formula & symmetry & system & theory & remark & result \\
\hline
magnesium tetraboride & Pnma & - & mBJ & - & hole conductivity effective mass (directional harmonic mean) 0.290 m0 \\
sulfurous anhydride & Aea2 & P = 0.5 GPa & r2SCAN+D3(BJ) & - & hole conductivity effective mass (directional harmonic mean) 1.760 m0 \\
C$_{12}$H$_4$F$_4$Cl$_2$Se$_2$ & P$\bar{1}$ & uniaxial strain ε = -1% along [010] & rVV10 & doubtful & hole conductivity effective mass (directional harmonic mean) 1.090 m0 \\
C5H5ClIP & P21/m & - & rVV10 & doubtful & hole conductivity effective mass (directional harmonic mean) 2.050 m0 \\
cubic RbCdF3 & Pm-3m & - & r2SCAN meta-GGA & doubtful & hole conductivity effective mass (directional harmonic mean) 1.038 m0 \\
rhombohedral elemental sulfur & R$\bar{3}$ & +2.25% (0001) biaxial strain, out-of-plane dimension fixed & HSE06+D3 & doubtful & hole conductivity effective mass (directional harmonic mean) 2.904 m0 \\
C3I6 & P-1 & - & rVV10 & - & hole conductivity effective mass (directional harmonic mean) 1.068 m0 \\
silver orthothiophosphate & Pmn2$_1$ & uniaxial strain ε = -1.2% along [010] & PBEsol+D3 & - & hole conductivity effective mass (directional harmonic mean) 0.831 m0 \\
calcium manganese oxide CaMn$_2$O$_8$ & P$\bar{3}$m1 & - & HLE17 & doubtful & hole conductivity effective mass (directional harmonic mean) 3.755 m0 \\
KTlMnSnI$_6$ & R3 & - & DFT (PBEsol) & - & hole conductivity effective mass (directional harmonic mean) 0.397 m0; largest on-site spin moment 4.172 μ_B \\
Hg$_3$AsCl$_3$ & Pm & - & revTPSS & - & hole conductivity effective mass (directional harmonic mean) 0.136 m0 \\
C$_2$H$_3$AgClN & P2$_1$/m & - & r2SCAN+D3(BJ) & - & hole conductivity effective mass (directional harmonic mean) 2.214 m0 \\